First-principles data

## Co₃NiSi₈ [Pm3̄m]
r2SCAN meta-GGA results
density: 5.07 g/cm³
energy above competing phases: -10 meV/atom
cohesive energy: 5.10 eV/atom
states at Fermi level: 0.26 per eV per atom

## TlPbZrNbO6 [R3m]
HSE06 hybrid DFT results
calculated band gap: 2.97 eV